[PBE+SOC] zinc-blende CdS (space group F-43m): mean electron mass = 0.13 m_e; vs lab value: CdS (phase not stated): electron mass 0.2 m_e (isotropic)
[r²SCAN] CdHgSe2 (space group Pmn2_1): volume = 29.2 Å³/atom
[GGA-PBE] Fe2CoPtNi8 (space group Amm2): net moment = 1.06 μB/atom
[PBE+D3(BJ)] ZnSiN2 (space group R3m): mean electron mass = 0.22 m_e